## CaMoO4 [I41/amd]
r²SCAN results
electron Fröhlich parameter αe: 3.35
polaronic binding energy of a conduction electron: 195 meV
polaron mass for electrons: 2.6 m0
Fröhlich polaron coupling constant for holes: 8.62
averaged LO-phonon energy ELO: 55 meV

## Bi2Si2O7 [C2/m]
r²SCAN results
electron Fröhlich parameter αe: 2.70
polaronic binding energy of a conduction electron: 165 meV
polaron mass for electrons: 1.3 m0
Fröhlich polaron coupling constant for holes: 3.07
hole polaron stabilization energy: 189 meV
effective mass of the hole polaron: 1.9 m0